First-principles data

According to r²SCAN, K$_{4}$FeOsRu$_{2}$O$_{12}$ (space group No. 160) has a formation energy of -1.44 eV per atom.
At the r²SCAN level, Zn$_{5}$Cd$_{3}$Te$_{8}$ (space group No. 1) (remark: doubtful: it includes the strain energy of another functional's geometry) shows an energy of mixing from ZnTe and CdTe in the I4/m structure of 10.67 meV/atom.